Simulation summary

Task: estimate the r²SCAN result for O_i in amorphous InGaZnO4 generated with a cooling rate of 3 K/ps (net defect charge -1, oxygen forming bonds of 1.82 and 1.86 Å to gallium and 2.19 Å to indium) (remark: a learned potential made the glass).
Answer: QTAIM charge of that O atom -1.28 e